Calculated properties

1. HfSi in I41/amd, slab: large: r2SCAN (remark: +0.71 eV on another face) r²SCAN adsorption energy difference ΔE_H* − ΔE_N* 0.96 eV